| Compound | Space group | Method | Remark | Volume [A^3/atom] |
|---|---|---|---|---|
| Pt1 Ta1 | P4/mmm | EAM (force field) | doubtful: it relaxed to a cell whose proportions differ from the given one's by over 8% | 16.6 |
| Ag1 Al4 Ni3 | P4/mmm | r²SCAN+rVV10 | - | 12.7 |
| Nb9 Ta2 | C2/m | PBEsol | - | 17.5 |
| CaTaIr | P4/nmm | r²SCAN | - | 23.5 |
| S3 W2 | P2₁/m | SevenNet-l3i5 (machine-learned potential) | - | 16.5 |
| ordered BaSi₀.₇₅Ge₂.₂₅ | Cm | PBEsol | - | 22.8 |
| ordered Hf₀.₇₅Ti₀.₂₅Se₂ | P2/m | rVV10 | - | 25.0 |
| Ti3Mo2C5 | C2/m | r²SCAN | - | 10.1 |
| Fe5 Mn1 Ni4 | P4mm | SevenNet-l3i5 (machine-learned potential) | - | 11.6 |
| Ag1 Au3 Hf1 | Amm2 | HSE06 | - | 18.2 |
| In1 P1 Sr1 | P4/nmm | PET-MAD-S 1.6 (machine-learned potential) | - | 29.2 |
| ordered Mg₀.₅Hg₀.₅Se | I4̄2d | r²SCAN | - | 27.8 |
| Sc3PdGe3 | C2/m | r²SCAN+rVV10 | - | 18.3 |
| TiIrCuAl | F-43m | PET-OMAD-S (machine-learned potential) | - | 13.7 |
| Cu2 Ge1 Hg1 S2 Te2 | Pmn2₁ | PET-OMAD-S+D3(BJ) (machine-learned potential) | - | 22.8 |
| ordered In₀.₅Ga₀.₅Se₀.₇₅Te₀.₂₅ | Pm | HSE06+D3 | - | 29.0 |
| As2 S1 Te2 | C2/m | PET-OMat-S+D3(BJ) (machine-learned potential) | - | 25.0 |
| GaAl2Se3 | C2/m | rev-vdW-DF2 | - | 25.1 |
| Ta3SiGe4 | P-43m | PET-OMat-S (machine-learned potential) | - | 24.6 |
| Pb1 S2 Sn1 | C2/m | PBEsol | doubtful: it relaxed to a cell whose proportions differ from the given one's by over 8% | 24.6 |
| Hg1 Si1 Te4 Tl2 | I4̄2m | PET-OMat-S (machine-learned potential) | - | 33.4 |
| Fe2 Te1 | P3̄m1 | rVV10 | - | 18.3 |
| Sr2PtCuAl4 | Pm | PET-OMat-S (machine-learned potential) | - | 22.0 |
| Ba2 Mn1 O4 | I4/mmm | r²SCAN | not the ground state | 14.6 |